| compound | symmetry | theory | elastic constant C44 [GPa] | elastic constant C55 [GPa] | elastic constant C66 [GPa] | elastic constant C15 [GPa] | elastic constant C25 [GPa] | elastic constant C35 [GPa] |
|---|---|---|---|---|---|---|---|---|
| ZnCuIr | C2/m, monoclinic | r2SCAN | 87.4 | 53.8 | 88.9 | 25.6 | -3.6 | -43.4 |